Calculated properties

Compound & Space group & Functional & Result \\
\hline
C14H10Br2Cu2N4 & P21/c & r²SCAN+rVV10 & E$_{hull}$ 285 meV/atom; cohesive energy (E$_{coh}$) 5.03 eV per atom; crystallographic density D$_x$ 2.38 g/cm3 \\
As1 Sc1 Se1 & I4/mmm, No. 139 & r²SCAN & reflectance at 450 nm 44 %; reflectance at 550 nm 48 %; reflectance at 633 nm 41 %; reflectance at 650 nm 42 % \\